With r2SCAN meta-GGA, we obtain for rhombohedral La2Rh3Zn (R-3m, no. 166) a formation enthalpy of -0.74 eV per atom.
With r2SCAN meta-GGA, we obtain for Tl2HgSnS4 (I-42m) a largest principal effective mass of holes of 1.86 m0, a splitting between the top two valence bands at the VBM of 1.03 eV, a smallest vertical gap to the next band up among states near the conduction band edge of 1.14 eV, a smallest separation ΔE_min to the next band for near-edge hole states of 0.77 eV, an abs(E_c↑ − E_c↓) of 0.00 eV and an energy separation between the VBM and the opposite-spin valence band edge of 0.00 eV.